{"formula": "adsorbate-free GaAs(110)", "case": "recoil ejection of Ga from the surface, kicked atom Ga (3 Ga-As bonds to the surface, height 0.66 Å below the highest atom), launched at 25° to the outward surface normal, azimuth random among open directions, cell area 1.35 nm², 0 K", "xc": "r2SCAN meta-GGA", "mean length of its Ga-As bonds to the surface (before the kick) [Å]": 2.42, "Bader charge of the kicked Ga (before the kick) [e]": 0.64, "mean Bader charge of the As bonded to it (before the kick) [e]": -0.64}